Simulation summary

tetragonal Co2FeMn2Pd [#99] was studied in DFT-r2SCAN, where its volume per atom equals 12.7 Å3/atom. Within GAM, a neutral Ba vacancy (14-fold site) in Ba4BiTeO [P21/m] (28-atom cell, from the pure elements) (remark: doubtful: it includes the strain energy of another functional's geometry) is found to have a ΔEf of -0.88 eV. Within r²SCAN+D4+SOC, tetragonal F4Fr5H(100) [#87] (9.7 Å thick layer) is found to have a surface formation energy of 0.24 J/m2. Within BEEF-vdW, a phosphorus-for-titanium substitution in orthorhombic CaO4Ti2 [#63] (8.33% P doping) is found to have an average DOS within approximately ±0.4 eV of the Fermi level of 0.460 states/eV per atom. A tin-for-arsenic substitution (site 1 of 7) in monoclinic Al7As7InSb [#8] (1 in every 21 substituted) was studied in DFT-r2SCAN, where its theoretical largest spacing between adjacent energy levels near the Fermi level equals 1.319 eV and its theoretical energy of the lowest unoccupied state relative to the highest occupied state equals 0.000 eV. Cd substituting for Ga in AgGaO2 [Pna21] (1 in 8) was studied in DFT-PBEsol (remark: doubtful), where its total spin moment per cell equals 0.214 μB and its highest spin magnetic moment among all atomic sites equals 0.029 μB. Within DFT-PBEsol, hexagonal Ge6HfNi6 [#191] is found to have a minimum optical phonon frequency ω_min at the Γ point (imaginary modes negative) of -55.95 cm^-1. Bi substituting for Sc (next to 3 Si and 3 Te) in Sc8Si3Te4Se [R-3m] (1 in 16) was studied in DFT-HSE06, where its average DOS within approximately ±0.4 eV of the Fermi level equals 0.266 states/eV per atom. A neutral S vacancy in PbCd2STe2 [P3m1] (24-atom cell, from the pure elements) was studied in DFT-PBEsol, where its ΔEf equals 1.70 eV. Within DFT-HSE06, a niobium-for-tantalum substitution in a sheet of Se2Ta (1 in every 12 substituted) (remark: doubtful: a reported test of magnetic order or of stability may not show what is said of it) is found to have a theoretical energy of the lowest unoccupied state relative to the highest occupied state of 0.105 eV. monoclinic Co2Ni5Pt2 [#12] was studied in r²SCAN+rVV10, where its magnetization M equals 0.94 Bohr magnetons per atom. rhombohedral Al2I6Sn [#146] was studied in DFT (LDA) (remark: doubtful: it includes the strain energy of another functional's geometry), where its enthalpy of formation equals -0.84 eV/atom. Within DFT-PBEsol, orthorhombic SrTe2 [#62] is found to have a theoretical largest spacing between adjacent energy levels near the Fermi level of 0.651 eV and a theoretical energy of the lowest unoccupied state relative to the highest occupied state of 0.651 eV. rhombohedral C7Ta6V [#166] was studied in AM05, where its average DOS within approximately ±0.4 eV of the Fermi level equals 0.357 states/eV per atom. Within r²SCAN+D3(BJ), a tellurium-for-selenium substitution (site 1 of 5) in monoclinic S5Se5Ta2W3 [#8] (1 in every 15 substituted) is found to have a cell parameter a of 12.83 angstrom, a lattice parameter b of 3.304 angstrom, a lattice parameter c of 14.94 angstrom, an average nearest-neighbor distance at the 3-coordinate dopant site of 2.705 angstrom and a volumetric strain based on volume per atom of 1.046 %. A manganese-for-cadmium substitution (site 1 of 3) in rhombohedral Cd5MgTe6 [#146] (1 in every 10 substituted) was studied in DFT-r2SCAN, where its cell parameter a equals 7.984 angstrom, its lattice parameter c equals 22.66 angstrom, its average nearest-neighbor distance at the 4-coordinate dopant site equals 2.752 angstrom and its volumetric strain based on volume per atom equals -0.830 %. trigonal MgPd3Sc2(10-10) [#164] (4.0 Å thick layer) was studied in WC, where its theoretical Eg equals 0.00 eV. Within HISS, the (10-10) surface of MgHf2Pt4Zn [R-3m] (3.9 Å film) (remark: doubtful: it includes the strain energy of another functional's geometry) is found to have a surface formation energy of 1.71 J/m2. tetragonal Cr4Mo(101) [#87] (10.6 Å thick layer) was studied in WC, where its average DOS within approximately ±0.2 eV of the Fermi level equals 1.002 states/eV per atom. Within vdW-DF3-opt1, Li2TeCl6 [P-31m] is found to have an electron effective mass of 1.06 mₑ. A neutral manganese antisite on the hafnium site in cubic ordered Hf0.5Ti0.5Mn2 [#216] (supercell of 24 atoms) was studied in optB88-vdW, where its average DOS within approximately ±0.4 eV of the Fermi level equals 1.320 states/eV per atom, its DOS spin polarization near EF equals 24.21 %, its total spin moment per cell equals 13.98 μB and its highest spin magnetic moment among all atomic sites equals 3.088 μB. Within BEEF-vdW, monoclinic AlO4V(001) [#12] (12.1 Å thick layer) (remark: doubtful: it includes the strain energy of another functional's geometry) is found to have a surface formation energy of 0.36 J/m2. A neutral H interstitial in CaZn [Cmcm] (24-atom cell, Ca-rich) was studied in DFT-HSE06 (remark: doubtful: it includes the strain energy of another functional's geometry), where its ΔEf equals -0.31 eV. Within r²SCAN+rVV10, a neutral silver vacancy (site 2 of 2) in monoclinic Ag3Ni3O8Te [#12] (supercell of 30 atoms) is found to have an average DOS within approximately ±0.4 eV of the Fermi level of 0.168 states/eV per atom, a total spin moment per cell of 9 μB and a highest spin magnetic moment among all atomic sites of 1.603 μB.